r²SCAN with a full core hole predicts that an O atom (neighbours Ga at 1.91 Å (which has 4 O), Ga at 1.94 Å (4 O), In at 2.20 Å (5 O), Zn at 2.24 Å (4 O); 3.59 Å from the defect) at an O vacancy (charge 0; the missing O was bonded to 1 In, 1 Ga and 2 Zn; nearest metals Ga at 1.7 Å, Zn at 1.8 Å, Zn at 2.3 Å, In at 2.4 Å and Zn at 3.2 Å) in InGaZnO4 with an amorphous structure (convolved with a 1 eV broadening function, energies calibrated on the observed peak of ZnO) (remark: not checked against measurements; a learned potential made the glass) has an oxygen K-edge photoabsorption cross section at peak 1 of 3 of 1.58 Mb, an absolute height of the 2nd of 3 peaks in the oxygen K-edge absorption spectrum of 0.85 Mb and an O K-edge XANES intensity at the top of peak 3 of 3 (as a cross section) of 0.40 Mb.